First-principles data

VAuCu2Se4 (P-42m), temperature: 600, bands: hse06, carriers: holes, doping: 19
functional: phonons at Γ and the response to a field (r2SCAN)
total (electronic + ionic) dielectric constant passed to AMSET: 8.7
effective POP energy: 17 meV

GaZn2HgCu3SiTe8 (P2)
functional: phonons at Γ and the response to a field (r2SCAN)
total (electronic + ionic) dielectric constant passed to AMSET: 13.9
effective POP energy: 16 meV

InHg2LiTe4 (I-4), temperature: 600, bands: hse06, carriers: holes, doping: 19
functional: phonons at Γ and the response to a field (r2SCAN)
total (electronic + ionic) dielectric constant passed to AMSET: 15.4
effective POP energy: 12 meV

AlAg2BSe4 (I-4)
functional: phonons at Γ and the response to a field (r2SCAN)
total (electronic + ionic) dielectric constant passed to AMSET: 9.4
effective POP energy: 24 meV

Cu2BaSiTe4 (P3_121), temperature: 600, bands: hse06, carriers: electrons, doping: 19
functional: phonons at Γ and the response to a field (r2SCAN+rVV10)
total (electronic + ionic) dielectric constant passed to AMSET: 11.8
effective POP energy: 16 meV

Tl2SiTe2Se (P21/c), temperature: 600, bands: hse06, carriers: electrons, doping: 19
functional: phonons at Γ and the response to a field (r2SCAN+rVV10)
total (electronic + ionic) dielectric constant passed to AMSET: 21.1
effective POP energy: 11 meV

Sn3CsSb3 (Pnma), temperature: 900, bands: hse06, carriers: electrons, doping: 19
functional: phonons at Γ and the response to a field (r2SCAN)
total (electronic + ionic) dielectric constant passed to AMSET: 14.9
effective POP energy: 9 meV

CuBiTe2 (P3m1), temperature: 300, bands: hse06, carriers: holes, doping: 19
functional: phonons at Γ and the response to a field (r2SCAN)
total (electronic + ionic) dielectric constant passed to AMSET: 112.6
effective POP energy: 13 meV